DFT results

Crystal; Space group; Method; Mean atomic volume [A^3/atom]
Y₂In₂S; R3̄m; SevenNet-l3i5 (machine-learned potential); 26